Calculated properties

| formula | system | method | remark | result |
|---|---|---|---|---|
| In-Ga-Zn oxide (amorphous, 1:1:2 metal atomic ratio) | O atom (bonded to 1 In and 2 Zn; to 1 In and 3 Zn without the defect; 3.14 Å from the defect) at an O vacancy holding one H (charge +1; as H on metal; the missing O was bonded to 2 In and 2 Zn; nearest metals Zn at 1.8 Å, In at 2.1 Å, In at 2.3 Å, Zn at 2.5 Å and In at 3.1 Å) | HSE06 on r2SCAN geometries | such values missed their lab check; a learned potential made the glass | electric quadrupole coupling constant C_Q of the O-17 nucleus 5.93 MHz |
| underdense amorphous InGaZnO4 of density 5.24 g/cm³ | O atom (bonded to 2 In and 1 Ga; 2.02 Å from the defect) at an O vacancy (charge +2; the missing O was bonded to 1 In, 1 Ga and 1 Zn; nearest metals In at 2.2 Å, Zn at 2.2 Å, Ga at 2.8 Å, Zn at 3.1 Å and In at 3.5 Å) | DFT (r2SCAN) | such values missed their lab check; a learned potential made the glass; includes a lasting rearrangement of the glass | electric quadrupole coupling constant C_Q of the O-17 nucleus 5.92 MHz; EFG asymmetry parameter η 0.35 |
| In-Ga-Zn oxide (amorphous, 2:1:1 metal atomic ratio) | O atom (bonded to 3 In and 1 Ga; 3.78 Å from the defect) at an O vacancy (charge 0; the missing O was bonded to 3 In and 1 Zn; nearest metals Zn at 1.8 Å, In at 1.9 Å, In at 2.1 Å, In at 2.2 Å and In at 3.6 Å) | LAK on r2SCAN geometries | such values missed their lab check; a learned potential made the glass; includes a lasting rearrangement of the glass; the sign means little, as η is near 1 | electric quadrupole coupling constant C_Q of the O-17 nucleus 1.91 MHz |
| In-Ga-Zn oxide (amorphous, 10:1:1 metal atomic ratio) | O atom (bonded to 4 In at 2.10 to 2.26 Å) (the higher in coupling of 2 such), no defects, quench #3 | LAK on r2SCAN geometries | such values missed their lab check; a learned potential made the glass | electric quadrupole coupling constant C_Q of the O-17 nucleus 2.00 MHz |
| In-Ga-Zn oxide (amorphous, 4:2:3 metal atomic ratio) | O atom (bonded to 3 In at 2.03 to 2.10 Å), no defects, quench #4 | DFT (r2SCAN) | such values missed their lab check; a learned potential made the glass | electric quadrupole coupling constant C_Q of the O-17 nucleus 5.25 MHz; EFG asymmetry parameter η 0.28 |
| amorphous ternary oxide containing indium and zinc in a mole ratio of 1 to 1 | O atom (bonded to 4 In at 2.06 to 2.28 Å), no defects, quench #2 | r2SCAN with semicore states | such values missed their lab check; a learned potential made the glass | electric quadrupole coupling constant C_Q of the O-17 nucleus 1.56 MHz |
| amorphous ternary oxide containing indium and zinc in a mole ratio of 1 to 5 | O atom (bonded to 1 In and 3 Zn; 2.86 Å from the defect) at an O vacancy holding one H (charge +1; as H on metal; the missing O was bonded to 4 Zn; nearest metals Zn at 2.0 Å, Zn at 2.1 Å, Zn at 2.2 Å, Zn at 2.6 Å and Zn at 3.6 Å) | HSE06 on r2SCAN geometries | such values missed their lab check; a learned potential made the glass; includes a lasting rearrangement of the glass | electric quadrupole coupling constant C_Q of the O-17 nucleus -2.44 MHz |
| amorphous In-Ga-Zn oxide (In:Ga:Zn = 1:2:1) | O atom (bonded to 3 Ga at 1.85 to 1.95 Å), defect-free, quenched sample 4 | DFT (r2SCAN) | such values missed their lab check; a learned potential made the glass | electric quadrupole coupling constant C_Q of the O-17 nucleus 6.06 MHz; EFG asymmetry parameter η 0.26 |
| In-Ga-Zn oxide (amorphous, 1:4:1 metal atomic ratio) | O atom (bonded to 1 In and 2 Ga; 2.65 Å from the defect) at an O vacancy holding two H (charge +2; as one H on metal and a hydroxyl; the missing O was bonded to 3 Ga; nearest metals Ga at 1.8 Å, Ga at 2.4 Å, Ga at 2.8 Å, Ga at 2.9 Å and Ga at 3.1 Å) | LAK on r2SCAN geometries | such values missed their lab check; a learned potential made the glass | electric quadrupole coupling constant C_Q of the O-17 nucleus 4.97 MHz |